First-principles data

rev-vdW-DF2//r²SCAN+rVV10 gives pentakis(dimethylamido)tantalum adsorbed on a full inhibitor layer of (dimethylamino)trimethylsilane (bound by SiMe3(NMe2) → SiC5H14N* + ½ H2; 1.9 per nm²), less one molecule per cell, on clean Ru(0001) (cell footprint 1.57 nm²) (remark: not checked against measurements) a molecular adsorption energy (negative if bound) of -1.17 eV. B2GP-PLYP-D3(BJ)//ωB97X-D3(BJ) gives the gas-phase ion-pair formation e⁻ + SiMe3(CF3) → SiMe2(CF3)⁺ + CH3⁻ + e⁻ (remark: not checked against measurements) a thermochemical threshold energy at 0 K of 11.21 eV.